Relaxed structures from a DFT study of N on O's site next to a vacancy of O in HfSiO4 (I41/amd)

They can include metastable forms and reference structures, such as a clean host or a free molecule. Learned potentials proposed many of the starting structures, and made any amorphous part.

A periodic cell (Hf30NO118Si30, charge +2, net moment 1 μB), relaxed in HSE06:
179
Lattice="9.8859 3.2953 8.9375 3.2953 -9.8859 -8.9375 -3.2953 9.8859 -8.9375" pbc="T T T"
O 0.002 1.226 -15.966
O 1.212 -3.266 -14.481
O 1.205 0.002 -13.814
Hf 3.279 0.003 -13.409
Si -0.009 3.294 -13.403
O 3.346 -2.083 -13.004
O 3.296 2.076 -12.993
O -0.016 2.083 -12.325
O -0.008 4.506 -12.33
Si 3.325 -3.287 -11.918
Si 3.299 3.283 -11.91
O 2.083 -0.016 -11.504
O 4.515 -0.003 -11.495
O -2.094 6.61 -11.515
O 2.105 -3.289 -10.844
O 4.549 -3.254 -10.846
O 2.081 3.273 -10.843
O 4.516 3.274 -10.838
Si 3.306 -6.581 -10.43
Si 3.291 -0.024 -10.428
Hf -0.005 3.297 -10.435
Hf 6.596 3.346 -10.398
O -0.006 1.213 -10.012
O 6.587 1.212 -9.991
O -0.019 5.378 -10.025
O 3.311 -5.366 -9.358
O 3.285 -1.233 -9.352
O 3.297 5.313 -9.374
O 3.309 -7.79 -9.349
O 3.295 1.182 -9.346
Si 6.587 -0.047 -8.956
Hf 3.307 -9.863 -8.931
Hf 3.266 -3.299 -8.927
Hf 3.294 3.237 -8.942
Si -0.008 6.589 -8.949
O 1.169 -3.308 -8.536
O 5.377 -3.323 -8.494
O 1.208 3.281 -8.529
O 5.387 3.298 -8.523
O 7.808 3.307 -8.521
O 5.376 -0.059 -7.884
O 1.202 0.004 -7.854
O 7.799 -0.038 -7.884
O -1.216 6.604 -7.867
O 1.214 6.579 -7.891
O 5.39 -6.6 -7.848
Si -0.004 3.292 -7.455
Hf 3.294 6.473 -7.504
Hf 3.298 -6.587 -7.448
Si 6.589 -3.31 -7.411
Hf 3.293 -0.025 -7.448
Si 6.597 3.29 -7.441
O 3.301 4.443 -7.07
O 3.281 -4.513 -7.037
O 3.278 -2.097 -7.038
O 3.312 2.044 -7.015
O 9.878 2.108 -7.033
O 6.61 -4.528 -6.355
O 6.586 -2.092 -6.359
O -0.01 2.082 -6.374
O 6.583 2.073 -6.371
O -0.013 4.504 -6.38
O 6.608 4.498 -6.36
O 0.038 8.667 -6.369
Si 3.29 -3.305 -5.957
Hf 0.021 0.003 -5.952
Hf 6.59 -0.007 -5.967
Si 3.307 3.265 -5.954
Hf -0.019 6.578 -5.975
Hf 6.606 6.579 -5.974
Hf 6.572 -6.611 -5.939
Si 9.877 3.313 -5.948
O 2.074 6.427 -5.625
O 4.517 6.424 -5.625
O 4.502 -6.588 -5.538
O 2.087 -0.001 -5.54
O 4.514 -0.013 -5.549
O 8.668 0.028 -5.549
O 8.667 6.589 -5.544
Si 3.292 9.177 -5.461
O 2.08 -3.304 -4.881
O 4.506 -3.302 -4.888
O 8.674 -3.248 -4.888
O 2.098 3.316 -4.873
O 4.506 3.322 -4.856
O 8.667 3.303 -4.864
O 2.054 10.034 -4.919
Si 3.296 6.5 -4.583
Hf 6.589 -3.305 -4.468
Si 3.304 -0.002 -4.471
Si 9.882 0.023 -4.473
Hf 0.003 3.307 -4.473
Hf 6.597 3.294 -4.449
O 6.607 -5.392 -4.051
O 6.594 -1.221 -4.064
O -0.004 1.225 -4.059
O 0.014 5.382 -4.052
O 6.535 7.807 -4.078
O 3.297 8.079 -4.103
O 6.581 1.213 -4.046
O 6.574 5.373 -4.03
O 9.888 -5.345 -3.421
O 3.296 -1.21 -3.391
O 9.889 -1.192 -3.398
O 3.31 1.217 -3.394
O 9.88 1.223 -3.382
O 3.298 5.526 -3.319
Hf 3.289 -3.301 -2.987
Hf 9.896 -3.27 -2.987
Si -0.003 0.018 -2.977
Si 6.591 -0.012 -2.994
Hf 3.298 3.279 -2.973
Hf 9.882 3.302 -2.965
Si 6.556 6.61 -2.983
Hf 3.289 10.05 -2.913
O 5.376 -3.33 -2.579
O 7.81 -3.324 -2.578
O 11.98 -3.286 -2.569
O 1.231 3.306 -2.563
O 5.361 9.914 -2.566
O 5.367 3.275 -2.509
O 7.795 3.265 -2.511
O 1.216 0.018 -1.906
O 5.386 -0.042 -1.901
O 7.797 -0.035 -1.902
O 7.771 6.625 -1.907
O 5.328 6.661 -1.913
Si 6.593 -3.373 -1.521
Hf 3.284 -0.014 -1.497
Hf 9.902 0.014 -1.505
Si 6.586 9.924 -1.5
Si 6.584 3.298 -1.434
Hf 3.288 6.516 -1.361
O 3.294 8.656 -1.166
O 9.901 -4.484 -1.089
O 3.306 -2.08 -1.082
O 9.877 -2.06 -1.083
O 3.304 2.062 -1.073
O 9.878 2.08 -1.062
O 3.3 4.477 -1.054
O 6.592 -2.174 -0.426
O 6.572 4.565 -0.412
O 6.586 8.714 -0.426
O 6.588 11.131 -0.42
N 6.589 2.043 -0.183
Hf 6.591 -0.161 -0.077
Si 9.894 -3.274 -0.01
Si 3.303 3.256 0.019
Si 9.88 3.301 0.005
Hf 6.603 6.672 -0.022
O 2.123 -0.017 0.406
O 4.504 6.585 0.439
O 8.666 6.599 0.405
O 4.581 0.029 0.463
O 8.597 0.04 0.463
O 8.673 -3.298 1.048
O 11.102 -3.282 1.07
O 4.534 3.277 1.075
O 8.65 3.307 1.069
Si 3.326 -0.003 1.497
Si 9.851 0.007 1.495
Hf 6.594 3.512 1.529
Hf 6.587 9.934 1.481
O 6.594 5.483 1.897
O 6.596 7.871 1.894
O 6.588 -1.242 1.971
O 9.847 -1.212 2.563
O 3.268 1.213 2.563
O 9.912 1.225 2.561
Si 6.594 6.689 2.991
O 5.399 3.266 3.365
O 7.788 3.275 3.364
O 7.826 0.153 4.01
O 7.808 6.638 4.053
Hf 9.892 0.02 4.461
Si 6.594 3.314 4.466
O 9.881 2.101 4.884
O 6.597 2.142 5.586
O 8.673 3.317 7.04

A periodic cell (Hf30NO118Si30, charge +1), relaxed in HSE06:
179
Lattice="9.8859 3.2953 8.9375 3.2953 -9.8859 -8.9375 -3.2953 9.8859 -8.9375" pbc="T T T"
Hf -0.002 0.007 -17.815
O 0.001 1.155 -15.89
O 1.22 -3.305 -14.486
O 1.221 -0.041 -13.787
Hf 3.307 0.018 -13.393
Si 0.001 3.276 -13.4
O 3.3 -2.054 -12.951
O 3.303 2.092 -12.982
O 0.002 2.067 -12.323
O -0.006 4.493 -12.329
Si 3.299 -3.286 -11.907
Si 3.297 3.309 -11.912
O 2.084 0.033 -11.484
O 4.516 0.031 -11.494
O -2.082 6.626 -11.535
O 2.107 -3.338 -10.802
O 4.49 -3.33 -10.8
O 2.082 3.309 -10.835
O 4.509 3.314 -10.837
Si 3.302 0.072 -10.431
Hf 0.001 3.286 -10.422
Hf 6.587 3.287 -10.405
O 6.589 -1.212 -10.014
O -0.003 1.202 -10.02
O 6.571 1.207 -10.006
O -0.005 5.364 -10.015
O 3.28 5.393 -9.358
N 3.293 -7.781 -9.327
O 3.302 -1.146 -9.343
O 3.303 1.252 -9.332
Hf 3.298 -3.11 -8.949
Si 6.587 -0.004 -8.932
Hf 3.293 3.329 -8.933
Si 0.009 6.584 -8.947
O 1.223 -3.305 -8.536
O 5.369 -3.28 -8.529
O 1.211 3.25 -8.499
O 5.368 3.306 -8.513
O 7.791 3.278 -8.491
O 5.355 -6.524 -7.862
O 1.213 -0.018 -7.886
O 5.368 -0.004 -7.856
O 7.795 -0.009 -7.854
O -1.199 6.593 -7.863
O 1.218 6.597 -7.864
Si 6.589 -3.29 -7.455
Hf 3.305 6.606 -7.454
Hf 3.296 -6.759 -7.435
Hf 3.308 0.054 -7.42
Si -0.001 3.248 -7.425
Si 6.576 3.291 -7.431
O 3.294 -4.538 -7.225
O 3.282 -2.084 -7.041
O 9.888 2.042 -7.003
O 3.296 2.104 -7.024
O 3.294 4.526 -7.033
O 6.609 -4.504 -6.383
O 6.58 -2.081 -6.375
O 6.563 2.08 -6.356
O 0 4.505 -6.392
O 6.595 4.506 -6.358
O 0.022 8.69 -6.35
O 0.001 2.058 -6.285
Hf 6.593 -6.577 -5.953
Si 3.292 -3.378 -6.039
Si 3.293 3.319 -5.953
Hf 0.004 6.63 -5.983
Hf 6.592 6.584 -5.958
Hf 6.589 0 -5.95
Si 9.888 3.22 -5.906
O 4.513 -6.615 -5.534
O 4.477 0.016 -5.545
O 8.67 -0.011 -5.541
O 2.042 0.053 -5.542
O 2.083 6.607 -5.549
O 4.511 6.605 -5.545
O 8.672 6.563 -5.536
O 2.079 -3.364 -4.951
O 4.497 -3.375 -4.948
O 8.673 -3.299 -4.884
O 2.068 3.312 -4.893
O 4.496 3.306 -4.871
O 2.097 9.892 -4.876
O 8.668 3.248 -4.849
Hf 6.587 -3.297 -4.485
Si 3.264 0.005 -4.464
Si 9.89 -0.008 -4.477
Hf 6.58 3.292 -4.455
Hf -0.007 3.444 -4.51
Si 3.296 6.606 -4.472
O 6.594 -5.373 -4.061
O 6.57 -1.216 -4.061
O 6.576 1.208 -4.052
O 0.004 5.439 -4.1
O 6.591 5.381 -4.051
O 6.599 7.813 -4.051
O 9.929 -5.376 -3.383
O 3.284 -1.234 -3.426
O 9.885 -1.216 -3.396
O 3.244 1.206 -3.375
O 9.905 1.196 -3.389
O 0.001 1.5 -3.358
O 3.295 5.394 -3.394
O 3.291 7.814 -3.389
Hf 3.302 -3.31 -3.011
Hf 9.883 -3.291 -2.982
Si 6.576 -0.006 -2.98
Hf 3.284 3.31 -2.975
Hf 9.882 3.283 -2.972
Si 6.6 6.592 -2.978
Hf 3.305 9.899 -2.974
O 5.372 -3.293 -2.59
O 7.797 -3.295 -2.572
O 11.946 -3.129 -2.576
O 5.372 3.289 -2.564
O 7.799 3.29 -2.553
O 1.226 3.467 -2.569
O 5.398 9.919 -2.577
O 5.367 -0.005 -1.903
O 7.794 -0.002 -1.91
Si -0.004 2.62 -1.934
O 5.384 6.593 -1.907
O 7.81 6.582 -1.898
O 1.231 -0.17 -1.838
Si 6.582 -3.284 -1.503
Hf 3.295 -0.016 -1.467
Hf 9.867 -0.022 -1.506
Si 6.58 3.29 -1.487
Hf 3.316 6.59 -1.494
Si 6.606 9.89 -1.489
O 9.919 -4.511 -1.079
O 3.321 -2.098 -1.091
O 9.86 -2.083 -1.075
O 3.258 2.084 -1.075
O 9.898 2.062 -1.09
O 3.317 4.517 -1.072
O 6.587 -2.075 -0.421
O 6.579 2.079 -0.41
O 6.577 4.5 -0.409
O 6.611 8.653 -0.44
O 6.599 11.062 -0.378
Si 9.907 -3.298 -0.003
Hf 6.589 0.002 -0.001
Si 3.269 3.3 -0.002
Si 9.886 3.278 -0.031
Hf 6.592 6.583 -0.001
O 2.096 -0.014 0.446
O 4.517 0.009 0.425
O 8.678 -0.008 0.401
O 8.674 6.535 0.437
O 4.504 6.598 0.405
O 8.688 -3.318 1.072
O 11.117 -3.235 1.074
O 4.488 3.276 1.077
O 8.675 3.269 1.052
Si 3.309 0.013 1.505
Si 9.889 -0.035 1.47
Hf 6.562 3.298 1.483
Hf 6.592 9.869 1.476
O 6.602 -1.202 1.903
O 6.609 1.224 1.912
O 6.578 5.37 1.9
O 6.586 7.792 1.89
O 9.896 1.186 2.543
O 9.87 -1.223 2.566
O 3.293 1.226 2.579
Hf 9.878 3.224 2.862
Si 6.602 0.008 2.983
Si 6.583 6.585 2.971
O 5.4 3.303 3.393
O 7.842 3.339 3.4
O 7.807 6.594 4.034
O 7.822 0.013 4.055
Hf 9.894 -0.012 4.463
Si 6.615 3.305 4.47
O 9.893 2.239 4.809
O 6.598 2.087 5.539
Si 9.887 3.229 6.072
O 8.656 3.129 7.1

A periodic cell (Hf30NO118Si30, charge -1), relaxed in HSE06:
179
Lattice="9.8859 3.2953 8.9375 3.2953 -9.8859 -8.9375 -3.2953 9.8859 -8.9375" pbc="T T T"
O -0.001 1.186 -15.97
O 1.212 -3.295 -14.482
O 1.211 -0.01 -13.814
Hf 3.295 -0.005 -13.4
Si 0 3.281 -13.406
O 3.297 -2.084 -12.981
O 3.304 2.076 -12.986
O 0 2.075 -12.318
O 0.002 4.497 -12.331
Si 3.296 -3.305 -11.91
Si 3.297 3.292 -11.917
O 2.084 -0.007 -11.498
O 4.511 -0.008 -11.5
O -2.078 6.6 -11.507
O 2.076 -3.329 -10.847
O 4.516 -3.329 -10.847
O 2.085 3.292 -10.84
O 4.509 3.296 -10.84
Si 3.298 -0.017 -10.42
Hf 0.002 3.298 -10.426
Hf 6.591 3.301 -10.427
Si 3.293 -6.377 -10.328
O 6.605 -1.204 -10.022
O -0.001 1.215 -10.008
O 6.592 1.218 -10.013
O 0.002 5.378 -10.019
O 3.294 -7.732 -9.356
O 3.297 1.208 -9.355
O 3.293 5.375 -9.353
O 3.297 -1.223 -9.342
Hf 3.295 -9.829 -8.935
Hf 3.296 -3.352 -8.907
Si 6.594 0.003 -8.94
Hf 3.293 3.287 -8.934
Si 0.002 6.592 -8.945
O 1.182 -3.261 -8.558
O 5.411 -3.263 -8.558
O 1.212 3.295 -8.521
O 5.376 3.296 -8.522
O 7.8 3.303 -8.524
O 5.393 -6.607 -7.861
O 1.209 0 -7.862
O 5.383 0.002 -7.864
O 7.806 0 -7.865
O -1.21 6.592 -7.866
O 1.213 6.59 -7.866
Si 6.595 -3.293 -7.455
Hf 3.295 -0.025 -7.452
Hf 3.295 -6.567 -7.449
Si 0.001 3.295 -7.44
Si 6.589 3.297 -7.446
Hf 3.294 6.588 -7.449
N 3.297 -4.554 -7.18
O 3.298 -2.065 -7.02
O 3.291 2.079 -7.036
O 9.885 2.068 -7.029
O 3.29 4.505 -7.031
O 6.596 -4.508 -6.38
O 6.592 -2.083 -6.375
O -0.003 2.081 -6.37
O 6.592 2.082 -6.373
O 0.001 4.511 -6.371
O 6.581 4.506 -6.367
O -0.001 8.671 -6.37
Hf 6.581 -6.591 -5.963
Si 3.299 -3.361 -6.015
Hf 0.003 0.007 -5.955
Hf 6.589 -0.001 -5.961
Si 3.289 3.288 -5.957
Si 9.884 3.281 -5.955
Hf 0 6.585 -5.957
Hf 6.6 6.595 -5.964
O 4.52 -6.626 -5.524
O 2.08 0.007 -5.543
O 4.511 0.008 -5.543
O 8.671 0 -5.546
O 2.085 6.591 -5.545
O 4.51 6.593 -5.548
O 8.662 6.558 -5.524
O 2.093 -3.307 -4.89
O 4.503 -3.308 -4.89
O 8.673 -3.295 -4.887
O 2.076 3.292 -4.879
O 4.503 3.29 -4.883
O 8.671 3.286 -4.876
O 2.086 9.884 -4.88
Hf 6.582 -3.299 -4.475
Si 3.295 0.002 -4.472
Si 9.884 -0.001 -4.471
Hf 6.582 3.298 -4.465
Si 3.299 6.59 -4.47
Hf -0.002 3.301 -4.422
O 6.591 -5.382 -4.056
O 6.587 -1.213 -4.057
O -0.003 1.217 -4.054
O 6.59 1.213 -4.055
O 0 5.388 -4.07
O 6.583 5.379 -4.051
O 6.592 7.808 -4.057
O 9.888 -5.377 -3.394
O 3.294 -1.209 -3.395
O 9.876 -1.213 -3.396
O 3.29 1.213 -3.393
O 9.887 1.211 -3.394
O 3.306 5.379 -3.396
O 3.296 7.805 -3.396
Hf 3.299 -3.298 -3.011
Hf 9.908 -3.29 -2.975
Si -0.001 0.013 -2.973
Si 6.588 -0.001 -2.981
Hf 3.266 3.298 -2.972
Hf 9.884 3.294 -2.976
Si 6.592 6.596 -2.981
Hf 3.302 9.887 -2.981
O 5.378 -3.297 -2.57
O 7.804 -3.296 -2.568
O 11.974 -3.252 -2.551
O 1.202 3.339 -2.551
O 5.372 3.297 -2.565
O 7.798 3.298 -2.564
O 5.384 9.897 -2.568
O 1.212 0.016 -1.899
O 5.375 0 -1.905
O 7.799 0 -1.903
O 5.382 6.6 -1.902
O 7.805 6.594 -1.904
Si 6.593 -3.299 -1.494
Hf 3.292 -0.001 -1.492
Hf 9.886 0.002 -1.489
Si 6.583 3.298 -1.49
Hf 3.296 6.593 -1.489
Si 6.596 9.906 -1.491
O 9.875 -4.508 -1.079
O 3.298 -2.08 -1.08
O 9.876 -2.08 -1.071
O 3.304 2.081 -1.079
O 9.873 2.089 -1.082
O 3.303 4.509 -1.071
O 6.587 -2.085 -0.417
O 6.587 2.085 -0.414
O 6.591 4.512 -0.414
O 6.597 8.687 -0.418
O 6.594 11.119 -0.416
Si 9.879 -3.298 -0.001
Hf 6.587 -0.001 -0.001
Si 3.301 3.291 -0.001
Si 9.883 3.296 0.001
Hf 6.596 6.598 -0.001
O 2.084 0.004 0.415
O 4.507 -0.002 0.416
O 8.657 0.002 0.42
O 4.526 6.592 0.419
O 8.676 6.593 0.416
O 8.662 -3.298 1.071
O 11.082 -3.31 1.076
O 4.517 3.292 1.073
O 8.67 3.293 1.076
Si 3.294 -0.001 1.492
Si 9.884 0.006 1.484
Hf 6.59 3.298 1.491
Hf 6.594 9.895 1.482
O 6.586 -1.213 1.903
O 6.587 1.213 1.905
O 6.599 5.38 1.905
O 6.598 7.806 1.903
O 9.883 -1.209 2.557
O 3.302 1.208 2.571
O 9.887 1.216 2.566
Si 6.593 -0.001 2.98
Si 6.593 6.593 2.981
O 5.377 3.297 3.393
O 7.803 3.294 3.394
O 7.808 0.001 4.053
O 7.806 6.592 4.059
Hf 9.906 0.006 4.463
Si 6.589 3.297 4.468
O 9.889 2.091 4.89
O 6.591 2.085 5.545
O 8.671 3.31 7.038

A periodic cell (Hf30NO118Si30, charge +2, net moment 1 μB), relaxed in DD-r2SCAN (26.9% exact exchange):
179
Lattice="9.8282 3.2761 8.9057 3.2761 -9.8282 -8.9057 -3.2761 9.8282 -8.9057" pbc="T T T"
O 0 1.219 -15.904
O 1.204 -3.247 -14.424
O 1.197 0 -13.768
Hf 3.256 0.002 -13.362
Si -0.01 3.274 -13.354
O 3.325 -2.069 -12.954
O 3.276 2.061 -12.942
O -0.018 2.068 -12.284
O -0.009 4.481 -12.289
Si 3.304 -3.268 -11.875
Si 3.278 3.263 -11.867
O 2.067 -0.018 -11.459
O 4.489 -0.006 -11.452
O -2.081 6.57 -11.469
O 2.089 -3.27 -10.809
O 4.523 -3.234 -10.812
O 2.066 3.252 -10.807
O 4.489 3.253 -10.802
Si 3.285 -6.543 -10.392
Si 3.271 -0.025 -10.391
Hf -0.007 3.277 -10.397
Hf 6.556 3.324 -10.36
O -0.008 1.207 -9.971
O 6.547 1.206 -9.951
O -0.02 5.344 -9.984
O 3.288 -7.746 -9.319
O 3.291 -5.333 -9.328
O 3.265 -1.229 -9.322
O 3.276 1.175 -9.317
O 3.277 5.278 -9.343
Hf 3.286 -9.806 -8.898
Hf 3.246 -3.281 -8.894
Si 6.547 -0.047 -8.923
Hf 3.274 3.217 -8.909
Si -0.01 6.55 -8.916
O 1.163 -3.29 -8.501
O 5.343 -3.303 -8.46
O 1.202 3.261 -8.494
O 5.352 3.277 -8.487
O 7.763 3.286 -8.486
O 5.341 -0.06 -7.859
O 7.754 -0.038 -7.859
O 1.207 6.54 -7.865
O 5.355 -6.561 -7.823
O 1.197 0.004 -7.829
O -1.212 6.566 -7.842
Hf 3.273 6.434 -7.477
Hf 3.277 -6.549 -7.421
Si 6.549 -3.291 -7.385
Hf 3.273 -0.026 -7.421
Si -0.005 3.272 -7.428
Si 6.557 3.269 -7.413
O 3.261 -4.489 -7.007
O 3.257 -2.084 -7.008
O 3.291 2.029 -6.985
O 9.819 2.093 -7.003
O 3.28 4.417 -7.04
O -0.011 2.068 -6.354
O 6.543 2.058 -6.351
O -0.014 4.478 -6.36
O 6.57 -4.504 -6.336
O 6.546 -2.079 -6.339
O 6.568 4.472 -6.341
O 0.037 8.614 -6.35
Hf -0.02 6.539 -5.953
Hf 6.566 6.539 -5.952
Hf 6.532 -6.572 -5.917
Si 3.27 -3.287 -5.935
Hf 0.019 0.002 -5.93
Hf 6.55 -0.008 -5.944
Si 3.286 3.244 -5.933
Si 9.817 3.292 -5.926
O 2.059 6.39 -5.599
O 4.49 6.387 -5.599
O 4.476 -6.55 -5.514
O 2.072 -0.001 -5.515
O 4.487 -0.015 -5.524
O 8.615 0.026 -5.525
O 8.614 6.55 -5.519
Si 3.272 9.127 -5.444
O 2.066 -3.286 -4.867
O 4.481 -3.283 -4.874
O 8.62 -3.23 -4.873
O 2.083 3.297 -4.859
O 2.039 9.978 -4.907
O 4.48 3.303 -4.842
O 8.613 3.283 -4.849
Si 3.275 6.461 -4.563
Hf 6.549 -3.287 -4.451
Si 3.284 -0.003 -4.454
Si 9.822 0.022 -4.456
Hf 0.001 3.286 -4.457
Hf 6.557 3.274 -4.433
O 6.495 7.763 -4.059
O 3.276 8.034 -4.088
O 6.568 -5.36 -4.032
O 6.554 -1.217 -4.044
O -0.007 1.219 -4.04
O 6.541 1.206 -4.025
O 0.012 5.349 -4.033
O 6.534 5.34 -4.011
O 9.829 -5.314 -3.412
O 3.275 -1.205 -3.382
O 9.83 -1.188 -3.389
O 3.29 1.212 -3.386
O 9.819 1.216 -3.372
O 3.278 5.488 -3.309
Hf 3.269 -3.282 -2.975
Hf 9.837 -3.253 -2.975
Si -0.005 0.017 -2.965
Si 6.551 -0.014 -2.981
Hf 3.277 3.262 -2.962
Hf 9.822 3.282 -2.953
Si 6.516 6.571 -2.972
Hf 3.269 9.987 -2.903
O 5.342 -3.312 -2.565
O 7.764 -3.307 -2.563
O 11.906 -3.268 -2.555
O 5.327 9.854 -2.554
O 7.75 3.247 -2.498
O 1.223 3.286 -2.55
O 5.333 3.257 -2.495
O 1.209 0.017 -1.902
O 5.351 -0.045 -1.896
O 7.753 -0.038 -1.897
O 5.294 6.623 -1.91
O 7.726 6.585 -1.903
Si 6.553 -3.357 -1.515
Hf 3.264 -0.014 -1.491
Hf 9.842 0.013 -1.498
Si 6.546 9.865 -1.495
Si 6.544 3.281 -1.429
Hf 3.267 6.478 -1.358
O 3.273 8.604 -1.158
O 9.842 -4.461 -1.08
O 3.286 -2.067 -1.073
O 9.817 -2.048 -1.073
O 3.284 2.048 -1.064
O 9.818 2.066 -1.052
O 3.279 4.451 -1.045
O 6.551 -2.164 -0.426
O 6.532 4.539 -0.412
O 6.546 8.661 -0.427
O 6.547 11.067 -0.423
N 6.549 2.027 -0.189
Hf 6.551 -0.166 -0.073
Si 9.834 -3.256 -0.009
Si 3.282 3.237 0.02
Si 9.821 3.281 0.007
Hf 6.562 6.631 -0.019
O 2.106 -0.019 0.409
O 4.478 6.547 0.442
O 8.612 6.559 0.409
O 4.552 0.029 0.467
O 8.546 0.04 0.467
O 8.619 -3.28 1.042
O 11.037 -3.263 1.064
O 4.506 3.257 1.07
O 8.597 3.287 1.064
Si 3.303 -0.004 1.492
Si 9.794 0.006 1.491
Hf 6.553 3.486 1.526
Hf 6.546 9.875 1.476
O 6.554 5.447 1.896
O 6.556 7.825 1.891
O 6.548 -1.237 1.966
O 9.858 1.219 2.549
O 9.788 -1.207 2.551
O 3.242 1.207 2.55
Si 6.554 6.648 2.981
O 5.364 3.245 3.358
O 7.743 3.254 3.357
O 7.78 0.154 3.99
O 7.763 6.598 4.036
Hf 9.834 0.02 4.446
Si 6.554 3.292 4.452
O 9.821 2.086 4.871
O 6.557 2.126 5.564
O 8.619 3.297 7.012

A periodic cell (Hf30NO118Si30, charge +1), relaxed in DD-r2SCAN (26.9% exact exchange):
179
Lattice="9.8282 3.2761 8.9057 3.2761 -9.8282 -8.9057 -3.2761 9.8282 -8.9057" pbc="T T T"
Hf -0.002 0.004 -17.75
O 0.001 1.147 -15.83
O 1.214 -3.288 -14.429
O 1.215 -0.042 -13.74
Si 0.001 3.256 -13.351
Hf 3.288 0.016 -13.344
O 3.281 -2.043 -12.899
O 3.284 2.077 -12.93
O 0.002 2.051 -12.282
O -0.007 4.466 -12.287
Si 3.279 -3.271 -11.864
Si 3.277 3.288 -11.868
O -2.069 6.588 -11.488
O 2.07 0.03 -11.438
O 4.491 0.028 -11.448
O 2.092 -3.322 -10.766
O 4.466 -3.314 -10.765
O 2.068 3.286 -10.799
O 4.484 3.292 -10.801
Si 3.283 0.067 -10.393
Hf 0.001 3.265 -10.384
Hf 6.548 3.266 -10.366
O 6.55 -1.209 -9.973
O -0.003 1.194 -9.979
O 6.531 1.2 -9.965
O -0.006 5.329 -9.973
N 3.274 -7.735 -9.296
O 3.282 -1.146 -9.314
O 3.284 1.242 -9.301
O 3.259 5.358 -9.327
Hf 3.278 -3.101 -8.917
Si 6.548 -0.006 -8.898
Hf 3.274 3.307 -8.899
Si 0.008 6.543 -8.913
O 1.217 -3.29 -8.501
O 5.336 -3.265 -8.493
O 1.205 3.229 -8.464
O 5.335 3.285 -8.478
O 7.747 3.255 -8.456
O 1.208 -0.019 -7.86
O 5.325 -6.484 -7.835
O 5.335 -0.007 -7.831
O 7.751 -0.012 -7.829
O -1.195 6.552 -7.837
O 1.212 6.556 -7.839
Hf 3.276 -6.718 -7.407
Si 6.551 -3.273 -7.427
Hf 3.288 0.049 -7.393
Si -0.001 3.228 -7.398
Si 6.538 3.27 -7.404
Hf 3.285 6.565 -7.426
O 3.275 -4.517 -7.192
O 3.261 -2.074 -7.013
O 9.83 2.026 -6.972
O 3.277 2.087 -6.994
O 3.273 4.499 -7.003
O 6.572 -4.481 -6.362
O 6.54 -2.069 -6.356
O -0.001 4.478 -6.372
O 0.001 2.044 -6.265
O 6.524 2.064 -6.336
O 6.558 4.48 -6.339
O 0.022 8.636 -6.33
Si 3.272 -3.36 -6.015
Hf 0.004 6.588 -5.96
Hf 6.555 -6.54 -5.93
Hf 6.55 -0.002 -5.927
Si 9.83 3.2 -5.884
Si 3.273 3.297 -5.93
Hf 6.554 6.544 -5.935
O 4.488 -6.577 -5.509
O 4.452 0.013 -5.52
O 8.617 -0.013 -5.516
O 2.028 0.051 -5.516
O 8.62 6.525 -5.511
O 2.069 6.567 -5.524
O 4.486 6.564 -5.519
O 4.473 -3.358 -4.933
O 2.065 -3.347 -4.936
O 8.62 -3.281 -4.869
O 2.055 3.289 -4.878
O 4.472 3.285 -4.856
O 2.082 9.832 -4.861
O 8.616 3.227 -4.835
Hf 6.548 -3.279 -4.468
Si 9.831 -0.01 -4.46
Hf -0.007 3.42 -4.494
Si 3.276 6.565 -4.455
Si 3.245 0.004 -4.447
Hf 6.542 3.271 -4.438
O 0.004 5.404 -4.083
O 6.555 -5.342 -4.041
O 6.531 -1.212 -4.041
O 6.537 1.201 -4.032
O 6.553 5.347 -4.032
O 6.56 7.769 -4.031
O 9.871 -5.344 -3.372
O 3.265 -1.23 -3.416
O 9.826 -1.212 -3.387
O 3.225 1.199 -3.365
O 9.847 1.188 -3.379
O 3.275 5.358 -3.385
O 3.27 7.768 -3.379
O 0.001 1.49 -3.345
Hf 3.282 -3.293 -2.998
Hf 9.824 -3.273 -2.969
Si 6.537 -0.008 -2.969
Hf 3.267 3.289 -2.963
Hf 9.825 3.262 -2.96
Si 6.561 6.553 -2.966
Hf 3.285 9.839 -2.962
O 5.339 -3.276 -2.575
O 7.752 -3.278 -2.557
O 11.875 -3.109 -2.563
O 1.22 3.449 -2.556
O 5.364 9.861 -2.562
O 5.339 3.268 -2.55
O 7.755 3.268 -2.538
O 5.334 -0.007 -1.898
O 7.75 -0.003 -1.906
Si -0.004 2.609 -1.925
O 7.765 6.541 -1.894
O 5.351 6.553 -1.903
O 1.225 -0.172 -1.836
Si 6.542 -3.267 -1.496
Hf 3.276 -0.017 -1.46
Hf 9.81 -0.024 -1.5
Si 6.543 3.269 -1.48
Hf 3.296 6.55 -1.488
Si 6.567 9.831 -1.482
O 9.863 -4.488 -1.069
O 3.302 -2.086 -1.082
O 9.799 -2.071 -1.066
O 9.84 2.046 -1.079
O 3.238 2.068 -1.065
O 3.302 4.49 -1.063
O 6.548 -2.063 -0.422
O 6.542 2.063 -0.411
O 6.539 4.474 -0.41
O 6.572 8.599 -0.441
O 6.56 10.998 -0.378
Si 9.848 -3.28 -0.001
Hf 6.551 0 0.001
Si 3.251 3.279 -0.001
Si 9.828 3.257 -0.029
Hf 6.553 6.543 0
O 2.081 -0.018 0.449
O 4.492 0.008 0.429
O 8.625 -0.009 0.404
O 8.621 6.495 0.441
O 4.479 6.559 0.408
O 8.623 3.25 1.046
O 8.635 -3.302 1.066
O 11.052 -3.215 1.069
O 4.464 3.253 1.071
Si 3.289 0.011 1.502
Si 9.831 -0.038 1.466
Hf 6.525 3.277 1.479
Hf 6.553 9.809 1.473
O 6.563 -1.198 1.901
O 6.571 1.217 1.911
O 6.539 5.335 1.898
O 6.548 7.746 1.889
O 9.838 1.178 2.531
O 9.811 -1.219 2.555
O 3.272 1.219 2.567
Hf 9.82 3.205 2.855
Si 6.563 0.006 2.974
Si 6.544 6.544 2.963
O 5.366 3.283 3.386
O 7.798 3.319 3.396
O 7.777 0.012 4.038
O 7.763 6.552 4.017
Hf 9.836 -0.01 4.449
Si 6.576 3.284 4.456
O 9.835 2.218 4.796
O 6.558 2.071 5.517
Si 9.828 3.206 6.049
O 8.604 3.107 7.07
